CsGdO2 (space group P63/mmc); PBEsol+SOC; largest local magnetic moment (spin contribution) 6.729 Bohr magnetons; maximum absolute local orbital moment 0.020 Bohr magnetons
P3S2Se4Sn6 (space group C2/m); rev-vdW-DF2; formation energy from the elements -0.27 eV per atom